DFT results

compound & symmetry & case & functional & result \\
\hline
BaNi$_2$PbSi & I4mm & - & MACE-MPA-0 (machine-learned potential) & formation energy -0.30 eV/atom \\
S₄VW & P6̄m2 & -2% biaxial strain parallel to (0001) & DFT-PBE & density of states within about 0.2 eV of the Fermi level 0.310 states/eV per atom; spin polarisation near the Fermi level -25.38 %; largest spin moment on one atom 0.794 μB \\